Simulation summary

[DFT-PBEsol] trigonal MgRh2Si2Y (P-3m1): ΔEf = -0.89 eV/atom
[DFT-HSE06] monoclinic AsB2Sb (Cm), Cm ordering, 50% unlike pairs: calculated bandgap energy = 1.28 eV
[GW (G0W0@r2SCAN)] orthorhombic O12Sn3SrTi4 (Amm2): calculated Eg (direct) = 2.965 eV
[DFT-PBEsol] orthorhombic GeO4Si (Cmmm), lattice fixed to that of SnSiO4: lowest q = 0 optical phonon frequency ν_opt (minus sign if imaginary) = 167.7 cm⁻¹
[EAM (force field)] orthorhombic AgCuNi (Imma), at a pressure of 4.5 GPa: volume per atom = 13.4 Å³/atom
[DFT-r2SCAN] ZrRh4Ga3 (R-3m): unit-cell edge length a = 4.359 Å, c-axis lattice parameter = 21.25 Å, mass density = 10.14 g/cc, nearest-neighbor distance averaged over all atoms = 2.585 Å, shortest center-to-vertex distance in the Zr coordination polyhedron = 2.723 Å, maximum first-shell Zr–neighbour separation r_max = 3.063 Å
[DFT-r2SCAN] monoclinic ReSe10Ta4 (Cm): calculated bandgap energy = 0.00 eV
[SCAN] MgLaNi2Sb2 (P-3m1): volume per atom = 19.8 Å³/atom
[DFT-HSE06] orthorhombic F5Hf2O (Immm): calculated bandgap energy = 0.00 eV
[G0W0+BSE] monoclinic Al2Cl2SSe (Pm), uniaxially strained by +2.4% along [010]: median optical excitation energy = 8.647 eV
[MS0] orthorhombic PbS2Sn (Amm2): average electron effective mass = 0.22 m_e
[DFT-PBEsol] monoclinic CaO3Se (P2_1/c), -1.5% equibiaxial strain in (010): orientationally averaged effective hole mass (harmonic average) = 3.472 m_e, strain energy per atom = 2.914 meV atom⁻¹, mean biaxial stress (tension positive) = -1.976 GPa